Within band alignment in DD-RSH-CAM (as a correction to r2SCAN+rVV10), a (001)-oriented surface of C2N2 (Pbca) (against: Si) (remark: about 0.5 eV more on a face of like energy) is found to have a barrier for holes from silicon by DD-RSH-CAM of 5.60 eV.